Within DFT-r2SCAN, Ca1 Cd2 Pt1 [Pnma] is found to have a Fermi velocity of 5.22 10⁵ m/s.
Within DFT-r2SCAN, Zr5NiSb3 [P63/mcm] is found to have a Fermi velocity of 3.28 10⁵ m/s.
Within DFT-r2SCAN, As1 Pd3 [I-4] is found to have a Fermi velocity of 3.26 10⁵ m/s.
Within DFT-r2SCAN, Al1 Nb1 Ta6 [Pmm2] is found to have a Fermi velocity of 2.76 10⁵ m/s.
Within DFT-r2SCAN, Ir1 Si1 Ti1 [Pnma] is found to have a Fermi velocity of 2.07 10⁵ m/s.
V3Sn [Cmcm] was studied in DFT-r2SCAN, where its Fermi velocity equals 2.57 10⁵ m/s.
CaNiSn [Pnma] was studied in DFT-r2SCAN, where its Fermi velocity equals 4.47 10⁵ m/s.
Au3 K2 [Immm] was studied in DFT-r2SCAN, where its Fermi velocity equals 9.51 10⁵ m/s.